Calculated properties

- InGaZnO4 in a low-density amorphous state at 5.24 g/cm³, O atom (bonded to 2 In and 2 Zn; 2.84 Å from the defect) at interstitial H (charge -1; as H on metal; nearest metals In at 1.8 Å, In at 1.9 Å, Zn at 2.8 Å, Zn at 3.0 Å and Zn at 3.3 Å): HSE06 on r2SCAN geometries (remark: such values missed their lab check; a learned potential made the glass; usually not the lowest form at this charge; includes a lasting rearrangement of the glass) ¹⁷O QCC (C_Q) 2.53 MHz
- amorphous 1:3:6 indium-gallium-zinc oxide, O atom (bonded to 1 In, 1 Ga and 2 Zn at 1.86 to 2.36 Å), melt-quench model no. 4, without defects: LAK on r2SCAN geometries (remark: such values missed their lab check; a learned potential made the glass; the sign means little, as η is near 1) ¹⁷O QCC (C_Q) 1.68 MHz
- In-Zn-O in the amorphous phase (In:Zn at. ratio 1:3), O atom (bonded to 3 In and 1 Zn at 2.07 to 2.18 Å), melt-quench model no. 4, without defects: r2SCAN with semicore states (remark: such values missed their lab check; a learned potential made the glass) ¹⁷O QCC (C_Q) 3.18 MHz
- amorphous 2:2:1 indium-gallium-zinc oxide, O atom (bonded to 2 In and 1 Zn; 3.31 Å from the defect) at interstitial H (charge -1; as a hydroxyl; nearest metals Zn at 2.5 Å, In at 2.7 Å, Zn at 2.7 Å, In at 3.0 Å and Ga at 3.1 Å): r²SCAN (remark: such values missed their lab check; a learned potential made the glass; metals trap two of the electrons, and in HSE06 such forms are almost never as stable as charge +1) ¹⁷O QCC (C_Q) 5.67 MHz, electric-field-gradient (EFG) asymmetry η 0.24
- amorphous 1:1:4 indium-gallium-zinc oxide, O atom (bonded to 4 Zn at 1.93 to 2.02 Å), melt-quench model no. 1, without defects: LAK on r2SCAN geometries (remark: such values missed their lab check; a learned potential made the glass) ¹⁷O QCC (C_Q) -2.54 MHz
- amorphous form of Ga2O3, O atom (bonded to 3 Ga; 3.47 Å from the defect) at interstitial H (charge +1; as a hydroxyl; nearest metals Ga at 2.4 Å, Ga at 2.5 Å, Ga at 2.5 Å, Ga at 2.7 Å and Ga at 2.8 Å): r²SCAN (remark: such values missed their lab check; a learned potential made the glass) ¹⁷O QCC (C_Q) 6.11 MHz, electric-field-gradient (EFG) asymmetry η 0.06
- amorphous In-Ga oxide (In:Ga = 1:1), O atom (bonded to 3 Ga at 1.83 to 1.96 Å), defect-free, quenched sample 3: HSE06 on r2SCAN geometries (remark: such values missed their lab check; a learned potential made the glass) ¹⁷O QCC (C_Q) 6.10 MHz
- amorphous 5:1:3 indium-gallium-zinc oxide, O atom (bonded to 3 In and 1 Zn at 1.94 to 2.23 Å), melt-quench model no. 4, without defects: LAK on r2SCAN geometries (remark: such values missed their lab check; a learned potential made the glass) ¹⁷O QCC (C_Q) -1.99 MHz
- amorphous 3:1:2 indium-gallium-zinc oxide, O atom (bonded to 3 In and 1 Zn at 2.02 to 2.32 Å), melt-quench model no. 5, without defects: r2SCAN with semicore states (remark: such values missed their lab check; a learned potential made the glass) ¹⁷O QCC (C_Q) 1.79 MHz
- amorphous In-Zn oxide (In:Zn = 1:1), O atom (bonded to 4 In at 2.14 to 2.36 Å), defect-free, quenched sample 1: r2SCAN with semicore states (remark: such values missed their lab check; a learned potential made the glass) ¹⁷O QCC (C_Q) 2.76 MHz
- In-Ga-O in the amorphous phase (In:Ga at. ratio 3:1), O atom (bonded to 3 In; 3.38 Å from the defect) at an O vacancy (charge +2; the missing O was bonded to 4 In; nearest metals In at 2.4 Å, In at 2.5 Å, In at 2.6 Å, In at 3.1 Å and In at 3.2 Å): HSE06 on r2SCAN geometries (remark: such values missed their lab check; a learned potential made the glass; includes a lasting rearrangement of the glass) ¹⁷O QCC (C_Q) 5.42 MHz
- amorphous 1:2:1 indium-gallium-zinc oxide, O atom (bonded to 3 Ga; 3.99 Å from the defect) at interstitial H (charge +1; as a hydroxyl; nearest metals Ga at 2.5 Å, In at 2.7 Å, Zn at 2.7 Å, In at 2.9 Å and Ga at 2.9 Å): r²SCAN (remark: such values missed their lab check; a learned potential made the glass) ¹⁷O QCC (C_Q) 5.84 MHz, electric-field-gradient (EFG) asymmetry η 0.37
- amorphous 2:1:1 indium-gallium-zinc oxide, O atom (bonded to 4 In; 3.96 Å from the defect) at interstitial H (charge +1; as a hydroxyl; nearest metals Zn at 2.5 Å, In at 2.5 Å, In at 2.6 Å, Ga at 2.7 Å and In at 3.1 Å): r²SCAN (remark: such values missed their lab check; a learned potential made the glass) ¹⁷O QCC (C_Q) -1.78 MHz, electric-field-gradient (EFG) asymmetry η 0.86
- amorphous 2:1:2 indium-gallium-zinc oxide, O atom (bonded to 3 In and 1 Zn; 3.97 Å from the defect) at interstitial H (charge -1; as a hydroxyl; nearest metals Ga at 2.4 Å, Zn at 2.4 Å, Zn at 2.6 Å, Zn at 2.7 Å and Zn at 2.9 Å): r²SCAN (remark: such values missed their lab check; a learned potential made the glass; metals trap two of the electrons, and in HSE06 such forms are almost never as stable as charge +1; includes a lasting rearrangement of the glass) ¹⁷O QCC (C_Q) -2.19 MHz, electric-field-gradient (EFG) asymmetry η 0.05
- amorphous 10:1:1 indium-gallium-zinc oxide, O atom (bonded to 4 In at 2.08 to 2.27 Å), melt-quench model no. 1, without defects: r²SCAN (remark: such values missed their lab check; a learned potential made the glass) ¹⁷O QCC (C_Q) 2.02 MHz, electric-field-gradient (EFG) asymmetry η 0.83
- In-Ga-O in the amorphous phase (In:Ga at. ratio 2:1), O atom (neighbours Ga at 1.91 Å (which has 4 O), In at 2.15 Å (4 O), In at 2.23 Å (6 O), In at 2.30 Å (5 O); 2.61 Å from the defect) at an O vacancy holding one H (charge -1; as H on metal; the missing O was bonded to 3 In and 1 Ga; nearest metals In at 1.7 Å, Ga at 2.2 Å, In at 2.2 Å, Ga at 2.5 Å and Ga at 3.5 Å): HSE06 on r2SCAN geometries (remark: such values missed their lab check; a learned potential made the glass; metals trap two of the electrons, and in HSE06 such forms are almost never as stable as charge +1; the sign means little, as η is near 1) ¹⁷O QCC (C_Q) 1.82 MHz, electric-field-gradient (EFG) asymmetry η 1